Simulation summary

La2ThIr3Cd3 (Amm2)
functional: PET-OMat-S (machine-learned potential)
bulk modulus: 95 GPa

GaAlNP (R3m, rhombohedral)
functional: DFT-PBE
bulk modulus: 101 GPa

Ta4MoWC2N4 (Cm, monoclinic)
functional: PET-OMat-S (machine-learned potential)
bulk modulus: 348 GPa

Ti2PtNiSi2 (Pmn21, orthorhombic)
functional: PET-OMat-S (machine-learned potential)
bulk modulus: 176 GPa

Mo4W2CoIr (Pm, monoclinic)
functional: PET-OMat-S (machine-learned potential)
bulk modulus: 265 GPa

Ta3V3AsP5 (Cm, monoclinic)
functional: MACE-MPA-0 (machine-learned potential)
bulk modulus: 192 GPa

Mg3CdO4 (Pm-3m, cubic)
functional: PET-MAD-S 1.6 (machine-learned potential)
bulk modulus: 154 GPa

Sc4O3Se3 (R32, rhombohedral)
functional: SevenNet-l3i5 (machine-learned potential)
bulk modulus: 97 GPa

Li3Ga2AlSO5 (P1)
functional: SevenNet-0 (machine-learned potential)
bulk modulus: 108 GPa

YPtCd (I4mm, tetragonal)
functional: DFT-PBEsol
bulk modulus: 102 GPa

ZnZrO3 (R3c, rhombohedral)
functional: rigid-ion Morse (force field)
bulk modulus: 180 GPa

Hf3MoN4 (Pmn21, orthorhombic)
functional: PET-OMat-S (machine-learned potential)
bulk modulus: 268 GPa